DFT results

Compound  Space group  System  Method  Result
Ti₂N₂Se  P6₃/mmc, No. 194  -  r2SCAN  energy of formation -1.51 eV/atom
Mn6Sn  C2/m  -  r2SCAN  density 6.72 g/cm³; energy above competing phases 17 meV/atom; cohesive energy 3.25 eV/atom; states at Fermi level 0.57 per eV per atom
BC₈N  Cc, No. 9  -  diffusion Monte Carlo on cohesion (with LDA's fixed nodes, against r2SCAN)  correction by diffusion Monte Carlo to the cohesive energy -0.01 eV per atom
ZrFe  Cmcm, No. 63  double counting: fixed, bands: r2scan, kelvin: 600  r2SCAN+DMFT at 600 K with a fixed double counting, paramagnetic  paramagnet's gap by DMFT 0.0 eV; paramagnet's largest lasting local moment along one axis by DMFT 0.52 μB; largest instantaneous local moment along one axis by DMFT 1.85 μB